[LDA] cubic lead sulfide (space group Fm-3m, No. 225), lattice fixed to that of PbSe: Poisson's ratio (Hill average) = 0.208, longitudinal speed of sound in a polycrystal = 3.366 km/s, transverse speed of sound in a polycrystal = 2.045 km/s, elastic Debye temperature = 224.1 K; vs measured: unstrained PbS (Fm-3m): Poisson's ratio 0.28 (300 K, ultrasonic pulse-echo), transverse speed of sound 1900 m/s (300 K, ultrasonic pulse-echo); unstrained PbS (NaCl type, Fm-3m): longitudinal speed of sound 3460 m/s; unstrained PbS (cubic NaCl, Fm-3m): Debye temperature 225 K (calorimetric, three-dimensional Debye fit, 50 K to room temperature)
[r2SCAN] monoclinic ScLuAl2O6 (space group P21/c, No. 14): calculated smallest direct gap = 3.703 eV
[GW (G₀W₀@PBE)] trigonal ordered ZnS0.5Se0.5 (space group P3m1, No. 156): calculated smallest direct gap = 2.825 eV
[rev-vdW-DF2] BiFeO3 (space group P4mm), +1.5% biaxial strain in the (001) plane: strain normal to the (001) plane = -2.031 %
[SCAN] monoclinic CrFeB8 (space group P2/m, No. 10) (remark: doubtful: it includes the strain energy of another functional's geometry): formation energy = -0.2 eV/atom
[rev-vdW-DF2] 1T-HfSe2 (space group P-3m1), -1.5% biaxial strain in the (0001) plane: volume = 25 Å³/atom
[PBEsol+SOC] SnSSe, ultrathin sheet, +6% in-plane biaxial strain: mean electron effective mass = 0.41 m_e
[GFN1-xTB (tight binding)] rhombohedral ordered Ge0.2Si0.8 (space group R3m, No. 160), +3% [11-20] uniaxial strain: calculated band gap = 0.2 eV; vs measured: Ge0.2Si0.8 (alloy, amorphous): optical gap 1.62 eV (film, hydrogenated (a-Si1-xGex:H), glow discharge)